Simulation summary

Compound  System  Method  Remark  Result
amorphous multicomponent oxide with In, Ga and Zn cations in a mole ratio of 1:4:1  H atom (neighbours Zn at 1.70 Å (which has 3 O), In at 2.04 Å (4 O); nearest O at 2.66 and 2.71 Å) at an O vacancy holding one H (charge 0; as H on metal; the missing O was bonded to 1 In, 1 Ga and 1 Zn; nearest metals Ga at 1.7 Å, In at 1.8 Å, Zn at 2.1 Å, Ga at 3.5 Å and Zn at 3.6 Å)  HSE06 on r2SCAN geometries  a learned potential made the glass; it may ionize in a larger cell; this form is never the stable one in HSE06  s-orbital spin population in the atom's PAW sphere 0.073 electrons
amorphous In-Ga-Zn oxide (In:Ga:Zn = 1:3:6)  O atom (neighbours Ga at 1.82 Å (which has 4 O), Ga at 1.86 Å (3 O), Zn at 1.99 Å (4 O); 2.97 Å from the defect) at an O vacancy holding one H (charge 0; as H on metal; the missing O was bonded to 1 In, 2 Ga and 1 Zn; nearest metals Ga at 1.7 Å, Ga at 1.9 Å, Zn at 1.9 Å, In at 2.6 Å and Ga at 3.2 Å)  LAK on r2SCAN geometries  a learned potential made the glass; this form is never the stable one in HSE06  s-orbital spin population in the atom's PAW sphere 0.005 electrons; p-orbital spin population in the atom's PAW sphere 0.073 electrons
amorphous multicomponent oxide with In, Ga and Zn cations in a mole ratio of 3:1:1  H atom (neighbours Ga at 1.58 Å (which has 3 O), In at 2.23 Å (4 O); nearest O at 2.29 and 2.47 Å) at an O vacancy holding one H (charge 0; as H on metal; the missing O was bonded to 2 In, 1 Ga and 1 Zn; nearest metals In at 2.0 Å, In at 2.1 Å, In at 2.5 Å, Zn at 2.6 Å and Ga at 3.2 Å)  r²SCAN  a learned potential made the glass; this form is never the stable one in HSE06  s-orbital spin population in the atom's PAW sphere 0.013 electrons
amorphous Ga2O3  Ga atom (neighbours O at 1.87, 1.93, 1.94, 1.95 and 1.96 Å; nearest metal Ga at 2.87 Å; 2.9 Å from the defect) at interstitial H (charge 0; as unbonded H; nearest metals Ga at 2.6 Å, Ga at 2.9 Å, Ga at 2.9 Å, Ga at 2.9 Å and Ga at 3.0 Å)  HSE06 on r2SCAN geometries  a learned potential made the glass; the structure isn't a minimum in HSE06; this form is never the stable one in HSE06  s-orbital spin population in the atom's PAW sphere -0.001 electrons; p-orbital spin population in the atom's PAW sphere -0.001 electrons; nd↑ − nd↓ in the atom's PAW sphere 0.000 electrons